Simulation summary

According to r2SCAN+rVV10, polar orthorhombic (Pca21) ZrO2 with Ba on 6.25% of the cation sites and W on 6.25% of the cation sites (stress-free, one quasi-random Zr28Ba2W2O64 cell, uniform polarization reversal with oxygen crossing the cation planes, through Pbcm) has an average anion displacement relative to the cations of 0.833 Å and an effective charge per anion over the polarisation reversal path of -2.02 e.

At the LC-ωPBE-D3(BJ)/SMD//B3LYP-D4 level, the aqueous Si(OSiH3)2(OCH3)-OSiH3 + H3PO4 reaction (Si–O cleavage, SiO2 cluster model) (3 additional explicit H₂O, etchant at 1 mol L⁻¹, associative reaction path) (remark: this method missed its lab check; the change with temperature is unreliable; a lower path may exist) shows a log10 of the Eyring rate constant per bond (s⁻¹) at 80 °C and 1 M etchant of 0.6 and a log10 of the Eyring rate constant per bond (s⁻¹) at 160 °C and 1 M etchant of 0.8.

According to HSE06 ΔSCF on r2SCAN+rVV10 geometries, a C atom (in C5H7O2, which has no bond to the surface; bonded to O and 2 C; one of 2 alike) of reacted acetylacetone (enol) (split into C5H7O2 (with no bond to the surface) and H (on N)) on AlN(10-10), with one NH2 on each top Al and one H on each top N (coverage 1.08 per nm²) (remark: not checked against measurements; other products may be lower) has a ΔEB(C 1s) relative to C bonded to O and 2 C in the free Hacac molecule, C–O 1.25 Å, C–C 1.43–1.50 Å of -2.12 eV.

According to LC-ωPBE-D3(BJ)/SMD//B3LYP-D4 with no outer waters, the ligand substitution [Ba(H2O)9]²⁺ + C2H4NO2⁻ ⇄ [Ba(C2H4NO2)(H2O)8]⁺ + H2O in aqueous medium (ligand, in any protonation state: glycinate) (remark: the same calculation in ωB97M-V/SMD missed its lab check; the method's mean absolute error on like measurements is 10.4 log units) has a log10 of the association constant at 25 °C of 2.7.

According to r2SCAN+rVV10, a free-standing (101) film of 5 cation layers cut from tetragonal (P42/nmc) HfO2 (indexed on a 3.6 × 3.6 × 5.2 Å cell, with 4 × (O replaced by 2 F) on each face per 45 Å² cell) (remark: the same calculation in HSE06 missed its lab check; it may have no barrier to the lower form; only metastable; the k-mesh can miss a band edge) has an ionization energy from the bulk VBM averaged over both surfaces of 8.28 eV.

According to HSE06//r2SCAN+rVV10, the removal of one surface atom as AsBr3(g) on initially bare GaAs(110) surface at HBr coverage of 2.2 nm⁻² (surface area of 1.35 nm² per cell) (remark: not checked against measurements; an upper bound) has a minimum removal energy over the sites sampled, any ligands coming from the surface of 5.51 eV.

According to r2SCAN, an O atom (bonded to 4 In; 3.69 Å from the defect) at an O vacancy (charge +2; the missing O was bonded to 2 In and 1 Ga; nearest metals In at 2.0 Å, Ga at 2.1 Å, In at 2.7 Å, Zn at 3.1 Å and Ga at 3.1 Å) in amorphous InGaZnO_x (In/Ga/Zn molar ratio 4/1/1) (remark: not checked against measurements; a learned potential made the glass; without the cell's charged background, about 0.2 eV higher per unit of positive charge; with the core hole its sign may differ) has an O 1s binding energy shift in the initial-state approximation, relative to the O mean in the pristine film of -0.03 eV and a ΔEB(O 1s, initial state) with respect to the same site in the defect-free cell of -0.07 eV.

At the r2SCAN on HSE06 geometries level, the Hf-Ca pair (Hf(Y)–Ca(Y)) in cubic Y2O3 (charge -1, spin 1/2, on the Y site with 6 O at a mean 2.28 Å and the Y site with 6 O at a mean 2.28 Å, about C1 symmetry, nucleus: Hf with 6 O at 2.06 to 2.20 Å, part of the defect, 3.53 Å from the atom with the most spin) (remark: hardly checked against measurements for such a metal; the isotropic part lacks core polarization) shows a ¹⁷⁷Hf Fermi contact hyperfine interaction of 10.6 MHz and a ¹⁷⁷Hf dipolar HFC A_dip (A∥ = A_iso + 2A_dip) of 0.15 MHz.

According to transition-state theory on HSE06-D3(BJ)//r2SCAN+rVV10, the reaction Ga(CH3)3(g) → Ga(CH3)2* + CH3* (dissociative adsorption; Ga(CH3)2 goes to the Bi atom and CH3 to the Ga atom) at two bonded surface atoms (bare Ga and bare Bi) on clean GaAs(110) (1.35 nm² cell) (remark: r2SCAN+rVV10 missed its lab check on barriers; a barrierless path may exist) has a base-10 logarithm of the per-site rate (s⁻¹, per free site) of barrier crossing from the gas at 1 Torr and 400 °C of 3.0, a base-10 logarithm of the per-site rate (s⁻¹, per free site) of barrier crossing from the gas at 1 Torr and 550 °C of 2.5, a base-10 logarithm of the per-site rate (s⁻¹, per free site) of barrier crossing from the gas at 1 Torr and 700 °C of 2.1, a log10[k(400 °C)/s⁻¹], starting from the adsorbed state of 11.3, a log10[k(550 °C)/s⁻¹], starting from the adsorbed state of 11.6 and a log10[k(700 °C)/s⁻¹], starting from the adsorbed state of 11.7.

According to DD-RSH-CAM, interstitial N in Zn4SeS3 in P-43m (an ordered alloy) (remark: a lower state may be missing; a charge may not be stable; a further charge may be stable; this method missed its lab check) has a lower end of the stable charge-state range of -3 e.

At the r2SCAN+rVV10 level, a loss peak (mostly the umbrella of CH3 bonded to Si) in the infrared difference spectrum (after less before, reacting groups only, field normal to the surface, 20 cm-1 line width) of the step SiH2CH3* → SiH* + CH4(g) (at two bonded surface atoms (Si-SiH2CH3 and Si-H)) on Si(110) surface with all other sites capped by H (in-plane cell area of 1.3 nm²) (remark: not checked against measurements; the product may have lower forms) shows an IR band strength lost per cell, taken as that of one line with the same peak amplitude of 3.6 km/mol.

According to HISS, an O vacancy near the interface of nitrided SiO2 on 4H-SiC(11-20) (site in the amorphous SiO2 film, 0.6 Å off interface 1, CN = 2 (Si)) (remark: one site in one model; the same calculation in HSE06 missed its lab check) has an effective correlation energy U (negative for negative-U behavior), charge state +1 of -0.18 eV and an effective correlation energy U (negative for negative-U behavior), charge state 0 of 4.78 eV.

According to LAK on r2SCAN geometries, an O atom (bonded to 1 In, 1 Ga and 2 Zn; 3.80 Å from the defect) at an O vacancy with one H 2.9 Å away (charge -1; as H on metal; the missing O was bonded to 1 Ga and 2 Zn; the metals nearest to the vacant site are Ga at 1.5 Å, Zn at 1.7 Å, Zn at 1.8 Å, Zn at 2.7 Å and Ga at 3.3 Å) in amorphous InGaZnO_x (In/Ga/Zn molar ratio 1/3/6) (remark: such values missed their lab check; a learned potential made the glass; metals trap two of the electrons, and in HSE06 such forms are almost never as stable as charge +1; the sign means little, as η is near 1) has a ¹⁷O quadrupolar coupling constant C_Q of 2.65 MHz.

According to ωB97M-V/SMD//B3LYP-D4, Si–O bond cleavage in the silicon oxynitride cluster model Si(NH2)2(OH)-OSiH3 by H2PO4⁻ in aqueous solution (3 additional explicit H₂O, etchant at 1 mol L⁻¹, associative reaction path) (remark: this method missed its lab check; probably overstates the barrier, as another protonated group would leave first) has a Gibbs energy of activation at 25 °C taken as the largest increase from the reactants or any preceding minimum on or off the reaction path of 60.1 kJ mol⁻¹ and a log10 of the Eyring rate constant per bond (s⁻¹) at 25 °C and 1 M etchant of 2.3.

According to r2SCAN+rVV10, layered hexagonal (held flat) AlN with Zn on 16.7% of the cation sites and Hf on 16.7% of the cation sites (clamped to the wurtzite phase's (0001) plane at +3% biaxial strain, one quasi-random Al32Zn8Hf8N48 cell) has a cell volume normalized per cation site of 21.09 Å3, an axial ratio of 1.343 and a σin-plane, mean (+ tensile, − compressive) of -9.2 GPa.

According to r2SCAN ΔSCF on r2SCAN+rVV10 geometries, a C atom (bonded to 3 H and C; one of 6 alike) of intact adsorbed Al(iBu)3 on hydroxylated α-Al2O3(0001), with 15.3 bridging OH per nm² (coverage 0.73 per nm²) (remark: its lab check passed, but had no case like this) has an EB(C 1s) (adsorbate-free surface E_vac = 0, calibrated to one experimental line) of 288.63 eV.